Computed values

Formula, Theory, E_rel (start = 0) [eV]
"Si: silicon with 3 Si added, structure 0ebe07", PBEsol, 0.07